crystal & symmetry & system & functional & density of states N(E) averaged over approximately EF ± 0.4 eV [states/eV per atom] \\
\hline
Pt4GaSn & P4/mmm & neutral Pt-on-Ga antisite, 24-atom cell & HSE03 & 0.406 \\